Within DD-PBE0 on HSE06 geometries, a Mn-for-Ga substitution adjacent to an As-for-N substitution (MnGa–AsN) in wurtzite GaN (charge +1, spin 3/2, about Cs symmetry, nucleus: Ga with 4 N at 1.94 to 1.99 Å, 3.19 Å from the atom with the most spin, mean of 2 alike) is found to have a ⁶⁹Ga nuclear quadrupole coupling eQV_zz/h of 11.7 MHz and an integrated spin magnetization in the atom's Voronoi volume of 0.004 electrons.
Within ωB97M-V//ωB97X-D3(BJ), the gas-phase abstraction Rh(MeCp)(chd) + NH2 → Rh(cyclo[C(CH2)CHCHCHCH])(chd) + NH3 (chd: 1,3-cyclohexadiene) (remark: this method missed its lab check on transition metals' reaction enthalpies) is found to have a ΔH_rxn at 298 K of -63.1 kJ mol⁻¹, a ΔG of reaction at 100 °C and 1 bar of -63.1 kJ mol⁻¹, a ΔG of reaction at 200 °C and 1 bar of -63.1 kJ mol⁻¹, a ΔG of reaction at 300 °C and 1 bar of -63.2 kJ mol⁻¹ and a ΔG of reaction at 400 °C and 1 bar of -63.4 kJ mol⁻¹.
An N atom (in C8H25N4Sn; bonded to 2 C and Sn, and to Hf of the surface) of reacted Sn(NMe2)4 (turned into C8H25N4Sn (with H from the slab, on Hf and O)) on monoclinic HfO2(001) hydroxylated to 7.6 bridged OH groups/nm² (coverage 0.95 × 10¹⁴ cm⁻²) was studied in PBEsol ΔSCF on r²SCAN+rVV10 geometries (remark: not checked against measurements; other products may be lower), where its N 1s core-level shift relative to N bonded to 2 C and Sn in gas-phase Sn(NMe2)4 equals -0.13 eV.
An O atom (bonded to 1 Ga and 3 Zn; 3.30 Å from the defect) at an O vacancy (charge +2; the missing O was bonded to 2 Ga and 1 Zn; nearest metals Ga at 1.7 Å, Ga at 2.3 Å, Zn at 2.5 Å, Ga at 3.4 Å and Zn at 3.7 Å) in amorphous In-Ga-Zn oxide (In:Ga:Zn = 2:3:1) was studied in HSE06 on r²SCAN geometries (remark: such values missed their lab check; a learned potential made the glass; includes a lasting rearrangement of the glass; the sign means little, as η is near 1), where its ¹⁷O QCC (C_Q) equals -2.17 MHz.